Simulation summary

1. a-InGaZnO4 (low density, 5.24 g/cc), 15 O atoms (those within 4 Å of the defect) at an O vacancy holding one H (charge -1; as H on metal; the missing O was bonded to 2 In and 1 Zn; nearest metals In at 1.5 Å, In at 1.8 Å, Zn at 2.1 Å, Ga at 3.3 Å and Zn at 3.5 Å): DFT (r2SCAN) (remark: not checked against measurements; a learned potential made the glass; it may ionize in a larger cell; metals trap two of the electrons, and in HSE06 such forms are almost never as stable as charge +1; without the cell's charged background, about 0.2 eV higher per unit of positive charge) mean O 1s ΔBE (initial state, same atoms, defective minus defect-free) 0.01 eV